DFT results

formula & space group & case & theory & result \\
\hline
orthorhombic CdZn$_{4}$S$_{2}$Se$_{3}$ & Imm2 & - & DFT-r2SCAN & lattice constant a 3.973 Å; lattice constant b 3.990 Å; lattice constant c 28.43 Å \\
YZr2Zn9 & C2/m & - & DFT-r2SCAN & lattice constant a 9.101 Å; lattice constant b 5.250 Å; lattice constant c 8.832 Å \\
NbMnRuIr & F-43m & neutral Ir-on-Mn antisite, 32-atom cell & DFT-r2SCAN & density of states within about 0.4 eV of the Fermi level 0.466 states/eV per atom; spin polarisation near the Fermi level 30.28 %; net spin moment of the cell 33.45 μB; largest spin moment on one atom 4.024 μB \\
Ba8Sr6Ir & R-3 & (11-20) surface, 11.4 Å film & DFT-r2SCAN & surface energy 0.36 J/m² \\